When InSbSe₄ in P2/m, monoclinic is calculated with r2SCAN+rVV10, the permittivity at 633 nm (ε1) is 8.1 and the permittivity at 633 nm (ε2) is 4.5.